anatase TiO2 supercell of 16 formula units with 2 Ga and 1 W substituting for Ti, lowest arrangement found, stress-free, space group P-4m2
functional: DFT-PBEsol
remark: not checked against measurements
lowest zone-center optical phonon (48-atom cell, no LO-TO splitting): 64 cm-1
highest zone-center optical phonon (48-atom cell, no LO-TO splitting): 862 cm-1